Calculated properties

r²SCAN predicts that an O vacancy in amorphous In2O3 (180-atom sample no. 2) (remark: a learned potential made the glass; not checked against measurements; corrected for the glass's own relaxation) has a percolation barrier for migration, referenced to the deepest site, charge +2 of 1.10 eV. r2SCAN-D4//ωB97X-D3(BJ) gives cleavage of the SiCl$_{2}$–CF$_{3}$ bond in gas-phase Si(CF$_{3}$)Cl$_{2}$ (remark: not checked against measurements) a BDE at 0 K of 1.81 eV. optB88-vdW//r2SCAN+rVV10 gives the reaction SiMe2(NMe2)2 → SiMe2(NMe2)* + NMe2* (with further changes of bonds; SiMe2(NMe2)2 = bis(dimethylamino)dimethylsilane) on clean C54-TiSi$_{2}$(001) (slab cell with a surface area of 1.57 nm²) (remark: not checked against measurements; other bonds change too; the slab has a lower form) a reaction energy with the products still adsorbed, referenced to the separated reactants of -1.91 eV. r²SCAN gives an In atom (with a share of the trapped electrons; neighbours O at 2.12, 2.20, 2.21, 2.23 and 2.29 Å; nearest metal In at 2.81 Å; 2.09 Å from the defect) at an O vacancy (charge 0; the missing O was bonded to 3 In; nearest metals In at 1.5 Å, In at 2.1 Å, In at 2.5 Å, Zn at 2.8 Å and Zn at 3.3 Å) in amorphous In-Ga-Zn-O (In:Ga:Zn = 4:2:3) (remark: not checked against measurements; a learned potential made the glass; with the core hole its sign may differ) an In 1s XPS binding energy shift (initial-state approximation) referenced to the mean of all In sites in the defect-free film of 0.01 eV and an In 1s binding energy shift without final-state effects, relative to the same atom in the absence of the defect of 0.44 eV. optB88-vdW//r2SCAN+rVV10 predicts that MoO2Cl2 adsorbed on a full inhibitor layer of butylphosphonic acid (bound by BuPO3H2 + OH* → PC4H10O3* + H2O; 0.7 per nm²) on methylated amorphous SiO$_{2}$ with 2.8 × 10¹⁴ Si-CH$_{3}$/cm² and 1.4 × 10¹⁴ OH/cm² (SiOCH model) (slab cell with a surface area of 1.45 nm²) (remark: not checked against measurements; one patch of a glass that a learned potential made; the slab may have a lower form) has an adsorption energy for molecular (undissociated) adsorption, negative if favorable of -0.98 eV. r2SCAN + T-matrix and Boltzmann transport predicts that $\mathrm{C_{Si}}$ in β-Si$_{3}$N$_{4}$ (q = -2, C relaxed off-site, no electron–phonon scattering, defect density 1e20 cm⁻³, isotropic average) (remark: this method missed its lab check on dopants that give free carriers; the defect's scattering is probably a little low; this method makes the pure crystal's conductivity far too high) has a κ$_{L}$ (300 K, boundary MFP 20 nm) of 18.0 W/mK, a κ$_{L}$ (300 K, boundary MFP 100 nm) of 36.7 W/mK and a κ$_{L}$ (300 K, boundary MFP 1000 nm) of 72.0 W/mK. B3LYP-D4/C-PCM predicts that the third transition state in the aqueous cleavage of the Si-Ge bond of Si(OSiH3)3-GeH3 (a cluster model of SiGe under its native oxide) by OH⁻ (3 further explicit waters, etchant at 1 mol/L, associative path; at this point: H transfer) has a length of the Si–Ge bond to the leaving group of 3.985 angstrom and an imaginary frequency magnitude of 1338 cm-1. RPBE + transition-state theory with r2SCAN vibrations predicts that Ni_Al-V_Al pair in NiAl [Pm$\bar{3}$m] (remark: the same calculation in r2SCAN missed its lab check on diffusion in compounds; its lowest form is Ni vacancy plus 2 × Ni on Al's site) has a lg D of the migrating defect, D in cm² s⁻¹, 300 °C of -18.0.